Calculations on Mg₃Hg₂Te₅ in R3m (at 2 GPa) with PBEsol (remark: without LO-TO splitting) yield a highest optical phonon frequency at Γ of 282 cm-1.

With PET-OMAD-S (machine-learned potential), we obtain for InAl₃P₃Sb in Pmm2 (-3% biaxial strain in the (001) plane) (remark: without LO-TO splitting) a highest optical phonon frequency at Γ of 435 cm-1.